Calculated properties

ωB97M-V//ωB97X-D3(BJ) predicts that the product complex of the gas-phase silylation Mo((CH3)3CN)2(N(CH3)2)2 + Si2H6 → Mo((CH3)3CN)2(N(CH3)2)(SiH3) + SiH3N(CH3)2 (singlet state) (remark: not checked against measurements) has a H(298 K) − ΣH(free reactants, 298 K) of -70.0 kJ mol⁻¹.
PW6B95-D3(BJ)//ωB97X-D3(BJ) predicts that the reactant complex of the gas-phase reaction MoCl5 + Si(OH)(OSiH3)3 → Mo(OSi(OSiH3)3)Cl4 + HCl (doublet; second reactant: a molecular model of a lone silanol; surface modeled: silica) (remark: not checked against measurements) has a H(298 K) − ΣH(free reactants, 298 K) of -79.1 kJ mol⁻¹.
PW6B95-D3(BJ)//ωB97X-D3(BJ) predicts that the reactant complex of the gas-phase ligand exchange AlF3 + SiH2Cl2 → AlHF2 + SiHCl2F (singlet) (remark: not checked against measurements) has a H(298 K) − ΣH(free reactants, 298 K) of -60.4 kJ mol⁻¹.
ωB97M-V//ωB97X-D3(BJ) predicts that the product adduct in the gas-phase ligand-exchange reaction of ZnCl2 with AlH(CH3)2 to give ZnHCl and Al(CH3)2Cl (singlet state) (remark: not checked against measurements) has a H(298 K) − ΣH(free reactants, 298 K) of -171.3 kJ mol⁻¹.
PBE0-D3(BJ)//ωB97X-D3(BJ) gives the reactant complex of the gas-phase abstraction Ru(cymene)(tmm) + H → Ru(cyclo[C(CH(CH3)2)CHCHC(CH2)CHCH])(tmm) + H2 (doublet; cymene: p-cymene, tmm: trimethylenemethane) (remark: not checked against measurements) a H(298 K) − ΣH(free reactants, 298 K) of -0.1 kJ mol⁻¹.
r2SCAN-D4//ωB97X-D3(BJ) predicts that the reactant complex of the gas-phase reaction Mo(MeCp)(CO)(NO) + Si(OH)2(OSiH3)2 → MoH(OSi(OH)(OSiH3)2)(MeCp)(CO)(NO) (singlet; second reactant: a molecular model of a geminal silanol; surface modeled: silica) (remark: not checked against measurements) has a H(298 K) − ΣH(free reactants, 298 K) of -168.9 kJ mol⁻¹.
ωB97M-V//ωB97X-D3(BJ) predicts that the reactant complex of the gas-phase protolysis MoF5 + HI → MoF4I + HF (doublet) (remark: not checked against measurements) has a H(298 K) − ΣH(free reactants, 298 K) of -22.1 kJ mol⁻¹.
r2SCAN-D4//ωB97X-D3(BJ) gives the reactant complex of the gas-phase ligand exchange Cu(acac)2 + BH3 → CuH(acac) + BH2OC(CH3)(CHC(CH3)(O)) (doublet; acac: acetylacetonate) (remark: not checked against measurements) a H(298 K) − ΣH(free reactants, 298 K) of -82.8 kJ mol⁻¹.
r2SCAN-D4//ωB97X-D3(BJ) predicts that the reactant complex of the gas-phase ligand exchange Mo(CH2CHCH2)Cp(CO)2 + AlCl3 → MoCpCl(CO)2 + Al(CH2CHCH2)Cl2 (singlet state) (remark: not checked against measurements) has a H(298 K) − ΣH(free reactants, 298 K) of -106.3 kJ mol⁻¹.
PBE0-D3(BJ)//ωB97X-D3(BJ) predicts that the reactant complex of the gas-phase addition Ta((CH3)3CN)(N(CH3)2)3 + NH3 → Ta((CH3)3CNH)(N(CH3)2)3(NH2) (singlet state) (remark: not checked against measurements) has a H(298 K) − ΣH(free reactants, 298 K) of -26.8 kJ mol⁻¹.
PW6B95-D3(BJ)//ωB97X-D3(BJ) gives the product complex of the gas-phase reaction Al(CH3CH(CH3)O)(CH3)2 + Si(OH)(NH2)3 → Al(OSi(NH2)3)(CH3)2 + CH3CH(CH3)OH (singlet; second reactant: a molecular model of a silanol on nitride; surface modeled: silicon nitride) (remark: not checked against measurements) a H(298 K) − ΣH(free reactants, 298 K) of -145.3 kJ mol⁻¹.
ωB97M-V//ωB97X-D3(BJ) gives the product complex of the gas-phase protolysis CoCp2 + HCl → CoCpCl + CpH (2S+1 = 2) (remark: not checked against measurements) a H(298 K) − ΣH(free reactants, 298 K) of -25.7 kJ mol⁻¹.
ωB97M-V//ωB97X-D3(BJ) predicts that the reactant complex of the gas-phase reaction Mo(cyclo[CH2CHCHCHCHCHCH])(CO)2 + B(OH)(OSiH3)2 → MoH(cyclo[CH2CHCHCHCHCHCH])(OB(OSiH3)2)(CO)2 (singlet; second reactant: a molecular model of boron's hydroxyl; surface modeled: silica) (remark: not checked against measurements) has a H(298 K) − ΣH(free reactants, 298 K) of -113.4 kJ mol⁻¹.
PBE0-D3(BJ)//ωB97X-D3(BJ) gives the complex between the products Si(CH3)3(NHNH2) and HCl of the gas-phase SiCl(CH3)3 + N2H4 protolysis (singlet state) (remark: not checked against measurements) a H(298 K) − ΣH(free reactants, 298 K) of 10.6 kJ mol⁻¹.
PW6B95-D3(BJ)//ωB97X-D3(BJ) gives the reactant complex of the gas-phase ligand exchange ZnCl2 + SiH3N(CH3)2 → Zn(N(CH3)2)Cl + SiH3Cl (singlet) (remark: not checked against measurements) a H(298 K) − ΣH(free reactants, 298 K) of -83.3 kJ mol⁻¹.
PW6B95-D3(BJ)//ωB97X-D3(BJ) predicts that the product complex of the gas-phase abstraction TiCpCl3 + CH3 → TiCpCl2 + CH3Cl (2S+1 = 2) (remark: not checked against measurements) has a H(298 K) − ΣH(free reactants, 298 K) of -50.2 kJ mol⁻¹.
PBE0-D3(BJ)//ωB97X-D3(BJ) gives an intermediate of the gas-phase ligand exchange MoCp(CO)2(NO) + AlH3 → MoH(CO)2(NO) + AlH2Cp (singlet, with both the old and the new bonds) (remark: not checked against measurements) a H(298 K) − ΣH(free reactants, 298 K) of -43.5 kJ mol⁻¹.
PW6B95-D3(BJ)//ωB97X-D3(BJ) predicts that the reactant complex of the gas-phase abstraction Cu(acac)2 + H → Cu(CH3C(O)CHC(CH2)O)(acac) + H2 (triplet; acac: acetylacetonate) (remark: not checked against measurements) has a H(298 K) − ΣH(free reactants, 298 K) of -1.3 kJ mol⁻¹.
r2SCAN-D4//ωB97X-D3(BJ) predicts that the reactant complex of the gas-phase reaction Ru(C2H5)Cp(CO) + Si(NH2)4 → RuH(NHSi(NH2)3)(C2H5)Cp(CO) (singlet; second reactant: a molecular model of an amino group; surface modeled: silicon nitride) (remark: not checked against measurements) has a H(298 K) − ΣH(free reactants, 298 K) of -60.4 kJ mol⁻¹.
PW6B95-D3(BJ)//ωB97X-D3(BJ) predicts that the IrF6···CH3OH precursor complex on the gas-phase protolysis pathway to Ir(CH3O)F5 + HF (spin-3/2 state) (remark: not checked against measurements; strong spin-orbit coupling is left out) has a H(298 K) − ΣH(free reactants, 298 K) of -14.3 kJ mol⁻¹.
PW6B95-D3(BJ)//ωB97X-D3(BJ) gives an intermediate of the gas-phase ligand exchange Al(CH3)2Cl + AlCl3 → Al(CH3)Cl2 + Al(CH3)Cl2 (S = 0, new bonds formed and old bonds not yet broken) (remark: not checked against measurements) a H(298 K) − ΣH(free reactants, 298 K) of -110.8 kJ mol⁻¹.
PBE0-D3(BJ)//ωB97X-D3(BJ) gives the product complex of the gas-phase reaction Ru(C2H5)Cp(CO)2 + SiH(NH2)3 → RuH(C2H5)(CO)2 + Si(NH2)3(cyclo[CHCHCHCHCH]) (singlet; second reactant: a molecular model of a hydride on nitride; surface modeled: silicon nitride) (remark: not checked against measurements) a H(298 K) − ΣH(free reactants, 298 K) of 100.5 kJ mol⁻¹.
r2SCAN-D4//ωB97X-D3(BJ) gives the pre-reaction complex of the gas-phase protolysis Zn(C2H5)2 + HN(CH3)2 → Zn(N(CH3)2)(C2H5) + C2H6 (singlet state) (remark: not checked against measurements) a H(298 K) − ΣH(free reactants, 298 K) of -48.6 kJ mol⁻¹.
PBE0-D3(BJ)//ωB97X-D3(BJ) gives the product complex of the gas-phase ligand exchange Ni(acac)2 + AlH3 → NiH(acac) + AlH2(acac) (triplet; acac: acetylacetonate) (remark: not checked against measurements; a ground state's spin is unsure) a H(298 K) − ΣH(free reactants, 298 K) of -177.4 kJ mol⁻¹.